Simulation summary

We ran EAM (force field) on MoW (Cmmm, orthorhombic) ((100) in-plane biaxial strain of +1%) and found that its strain-induced change in total energy is 5.296 meV per atom and its avg. in-plane stress (+ = tension) is 5.299 GPa.
When FeCo3 (P4/mmm) (+1% biaxial strain in the (001) plane) is calculated with MEAM (force field), the volume is 11.4 Å3/atom.
When SiGe (P6_3/mmc, hexagonal) is calculated with AM05, the E_form is 0.28 eV per atom.
When Sn3N4 (I-43d, cubic) is calculated with MACE-MPA-0 (machine-learned potential), the lowest q = 0 optical phonon frequency ν_opt (minus sign if imaginary) is 77.80 cm-1.